Calculated properties

r2SCAN gives a neutral vacancy on the Y sublattice in AlFe₃Y₂ (space group R-3m, No. 166) (periodic cell with 24 atoms) (remark: doubtful) a cell spin magnetic moment of 24.03 μB.
r2SCAN predicts that a neutral C vacancy (site 1 of 4) in Hf5Ta2C7 (space group C2/m) (42-atom cell) has a mean radial displacement of the defect's first coordination shell (positive outward) of 0.096 angstrom and a greatest distance moved by any host atom of 0.097 angstrom.
HSE06 predicts that substitutional Zn on the Ga site (site 2 of 3) in Ga₃In₃PAs₅ (space group Cm, No. 8) (1 out of 9) (remark: doubtful) has an energy of substitution of 0.96 eV.
PBEsol predicts that RbCsH₂BrCl₃ (space group C2, No. 5) has a calculated Eg of 4.83 eV.
HSE06 gives substitutional Bi on the Y site (site 2 of 2) in ZnY₂O₄ (space group C2/m, No. 12) (1 out of 8) an a of 13.39 angstrom, a cell length b of 3.549 angstrom, a lattice parameter c of 9.800 angstrom, an average bond length at the dopant site (7 nearest neighbors) of 2.428 angstrom and a ΔV/V (per-atom volumes) of 1.574 %.
HSE06 gives the neutral O interstitial in GaB₂P₃ (space group Cm, No. 8) (supercell size: 24 atoms, reference: pure elements) (remark: doubtful: it includes the strain energy of another functional's geometry) an energy of formation of -1.70 eV.
rev-vdW-DF2 predicts that In₂Se₂S₃ (space group C2/m, No. 12) (remark: doubtful: the cell and its end members may not have kept one structure) has an alloy formation enthalpy from the C2/m parent compounds In₂Se₅ and In₂S₅ of -8.258 meV per atom.
HSE06+D3(BJ) gives substitutional Te on the Ta site (site 1 of 2) in 4Hb-TaS₂ (8.33% Te substitution) a mean density of states in a window of roughly ±0.4 eV centred on EF of 0.420 states/eV per atom.